Compound; Space group; Case; lab value; Theory; Remark; Calculated minimum direct band gap [eV]
As4 Ge3; P31c; -; -; r²SCAN; -; 0.305
titanium orthosilicate; P2_1/c; -; -; GGA-PBEsol; -; 1.453
HfGeSi4N8; Pm; -; -; HSE; -; 4.181
Mo1 O8 Pb2 W1; I-4; under biaxial strain of -1.5% in the (100) plane; -; GGA-PBE; -; 2.998
forsterite (magnesium orthosilicate); -; at 7.5 GPa; Mg2SiO4 (forsterite, Pnma) at ambient pressure: optical gap 7.5 eV (single crystal, onset of absorption, possibly excitonic, band gap may be higher, optical transmission); r²SCAN; -; 6.017
lithium orthoantimonate; I4/mmm; under biaxial strain of +2.4% in the (001) plane; -; HSEsol; -; 3.673
Al2 As3 Ga1; P3m1; under biaxial strain of +1% in the (11-20) plane; -; r²SCAN; -; 1.403
S6 Ti1 Zr1; -; ultrathin sheet; -; GGA-PBE; -; 0.620
gold(I) sulfide; Pn-3m; at 3 GPa; -; HSE; -; 2.755
HZO; P-4m2; -; -; vdW-DF-cx; -; 4.345
Mo3 Se2 Te6 W1; Imm2; +2.25% shear deformation between [001] and [100]; -; GGA-PBE; doubtful: the k-points may have missed a band edge, or a crossing of bands; 0.711
BaCaW2O8; I-4; at 5 GPa; -; PBE0@PBE; -; 6.849
Ge1 O4 Si1; C2; ε_biax = +1.6% in the (001) plane, all other strains zero; -; GGA-PBE; -; 4.031
rutile (titanium dioxide); -; under biaxial strain of -1.5% in the (100) plane; unstrained TiO2 (rutile, P42/mnm): smallest direct gap 3.2 eV; PBE0; -; 4.176
Sr2PtSeO6; C2/m; on the lattice of Sr2PtTeO6; -; HSE06@PBE; -; 3.697
WMo3S8; Pmm2; -; -; rev-vdW-DF2; -; 1.450